Crystal; Method; Remark; Reaction energy (each species adsorbed separately) [eV]
SiI3CH3(a) → SiI2CH3(a) + I(a) on the Si-terminated (110) face of Mo3Si; RPBE//rev-vdW-DF2; not checked against measurements; -0.70